[LAK on r2SCAN geometries] a-InGaZnO4 at a low density of 4.75 g/cm³, Zn atom (bonded to 5 O; 3.71 Å from the defect) at an O vacancy (charge 0; the missing O was bonded to 1 In and 2 Ga; nearest metals In at 1.6 Å, Ga at 1.6 Å, Ga at 2.5 Å, Ga at 3.3 Å and Ga at 3.6 Å) (remark: such values missed their lab check; a learned potential made the glass; includes a lasting rearrangement of the glass): nuclear quadrupole coupling constant C_Q of ⁶⁷Zn = 25.5 MHz